compound & system & functional & remark & result \\
\hline
polar orthorhombic (space group No. 29) Hf$_{0.5}$Zr$_{0.5}$O$_2$ co-substituted with Al (3.12% of cation sites) and Y (3.12% of cation sites) plus compensating O-site vacancies (1.56% of O sites) & zero stress, single Hf$_{15}$Zr$_{15}$AlYO$_{63}$ SQS, homogeneous polarization switching via the tetragonal phase & LDA & the same calculation in r2SCAN+rVV10 missed its lab check; real films switch at far lower fields & intrinsic switching field from the maximum slope of the energy path, forward 9.0 MV/cm; backward intrinsic coercive field (maximum-slope estimate from the switching path) 8.5 MV/cm \\
amorphous HfO$_2$ film surface with an areal OH density of 6.7/nm² & reaction O-H* + MoCl5 → O-MoCl4* + HCl, supercell area 1.19 nm², p$_{gas}$ = 10 Pa & transition-state theory on HSE06-D3(BJ)//r2SCAN+rVV10 & r2SCAN+rVV10 missed its lab check on sticking probabilities; includes a rearrangement of the surface; one patch of a glass that a learned potential made; other bonds change too; the saddle may be that of another motion; with estimated vibrations & log₁₀ of the net reaction rate per surface site (s⁻¹) at 150 °C, side reactions ignored 3.6; log₁₀ of the net reaction rate per surface site (s⁻¹) at 250 °C, side reactions ignored 4.1; log₁₀ of the net reaction rate per surface site (s⁻¹) at 350 °C, side reactions ignored 4.1; log₁₀ of the net reaction rate per surface site (s⁻¹) at 450 °C, side reactions ignored 4.1 \\
Al–CH$_3$CH(CH$_2$)CH$_3$ bond cleavage, Al(CH$_3$CH(CH$_2$)CH$_3$)* → Al* + CH$_3$CH(CH$_2$)CH$_3$*, on Al/Co-terminated CoAl (110) & - & harmonic transition-state theory on RPBE//rev-vdW-DF2 & - & log10 of the rate constant of the forward reaction in s⁻¹ at 200 °C -6.1; log10 of the rate constant of the forward reaction in s⁻¹ at 300 °C -2.9; log10 of the rate constant of the forward reaction in s⁻¹ at 400 °C -0.7; base-10 logarithm of the per-site reverse rate constant in s⁻¹ at 300 °C and unit coverages 6.6 \\
clean (0001) surface of ruthenium & reaction [C2H3O2]* + Ru(EtCp)2 → EtCp* + [C2H3O2]Ru(EtCp)* (Ru(EtCp)2 = bis(ethylcyclopentadienyl)ruthenium) at a full inhibitor layer of acetic acid (bound by AcOH → C2H3O2* + ½ H2; 7.6 per nm²), less one molecule per cell,, supercell area 1.57 nm², p$_{gas}$ = 10 Pa & transition-state theory on r2SCAN+rVV10 & not checked against measurements; from a constrained structure, not a true saddle; the final products' energy is unknown; with estimated vibrations & log₁₀ of the net reaction rate per surface site (s⁻¹) at 150 °C, side reactions ignored -46.3; log₁₀ of the net reaction rate per surface site (s⁻¹) at 250 °C, side reactions ignored -37.8; log₁₀ of the net reaction rate per surface site (s⁻¹) at 350 °C, side reactions ignored -32.0 \\